At the r2SCAN+rVV10 level, MoOCl4 adsorbed on a full inhibitor layer of pyridine (bound by pyridine → C5H4N* + ½ H2; 4.7 per nm²), less one molecule per cell, on clean W(110) surface (1.48 nm² cell) (remark: the inhibitors move aside, over an unknown barrier) shows a closest approach of the molecule's Cl to any surface W atom of 2.51 Å, a closest approach of the molecule's O to any surface W atom of 2.05 Å, a Mo height of the precursor above the pristine layer's top heavy atom of -1.2 Å and a net Bader charge of the adsorbed molecule of -1.99 e.